{"compound": "rhombohedral LaAlO3(11-20)/cubic BeSe(110)", "method": "r²SCAN+rVV10", "separation work [J/m²]": 1.66, "shortest distance across the interface [Å]": 1.57, "interface dipole barrier [eV]": -2.06}
{"compound": "In0.5625Ga0.4375As/In0.25Al0.75As on In0.5Al0.5As(001)", "method": "HSE06 + spin-orbit coupling", "conduction band step from the first layer to the second layer [eV]": 0.813, "valence band step from the second layer to the first layer [eV]": 0.350, "calculated band gap of the first layer [eV]": 0.605, "calculated band gap of the second layer [eV]": 1.77}
{"compound": "hexagonal NbGe2(10-10)/trigonal Ba3MgNb2O9(11-20)", "method": "r²SCAN+rVV10", "shortest distance across the interface [Å]": 1.93, "interface dipole barrier [eV]": 0.754}
{"compound": "Pm-3m NdHg(100) on I-42m Cu2CdGeTe4(001)", "method": "r²SCAN+rVV10", "remark": "this method failed a lab check: work of separation", "separation work [J/m²]": 2.34}
{"compound": "cubic Nb(110)/monoclinic ZnWO4(010)", "method": "r²SCAN+rVV10", "shortest distance across the interface [Å]": 2.08, "interface dipole barrier [eV]": 0.530}
{"compound": "orthorhombic Cu2ZnSiS4(010)/6H SiC(10-10)", "method": "r²SCAN+rVV10", "shortest distance across the interface [Å]": 1.85, "interface dipole barrier [eV]": 0.125}
{"compound": "cubic ZrN(100)/orthorhombic BaSiO3(001)", "method": "r²SCAN+rVV10", "remark": "this method failed a lab check: work of separation", "separation work [J/m²]": 0.832}
{"compound": "2D heterostructure PtO2/In2Se3-oct", "method": "r²SCAN+rVV10 with HSE06 band edges", "remark": "this method failed a lab check: barrier for holes", "valence band step from the top layer to the bottom layer [eV]": 1.20}
{"compound": "orthorhombic Rb2S5(001)/cubic BaSnO3(100)", "method": "r²SCAN+rVV10", "separation work [J/m²]": 0.653, "shortest distance across the interface [Å]": 2.72, "interface dipole barrier [eV]": -0.604}
{"compound": "hexagonal NbN(10-10) on an orthorhombic YAlO3(100) substrate", "method": "r²SCAN+rVV10 with HSE06 band edges", "remark": "this method failed a lab check: a barrier's change between two metals on one substrate", "Ec − EF at the interface [eV]": 4.07, "EF − Ev at the interface [eV]": 3.28}
{"compound": "monoclinic Nb2O5(100)/rhombohedral CaPdF6(01-12)", "method": "r²SCAN+rVV10", "separation work [J/m²]": 0.937, "shortest distance across the interface [Å]": 2.18, "interface dipole barrier [eV]": -0.246}
{"compound": "WC-type VN", "space_group": "P-6m2", "method": "r²SCAN with HSE06's edges", "n-type Schottky barrier height on GaN(10−10) (r2SCAN with HSE06 band edges) [eV]": 1.07, "r2SCAN hole SBH in contact with GaN(10−10) using band edges from HSE06 [eV]": 2.13}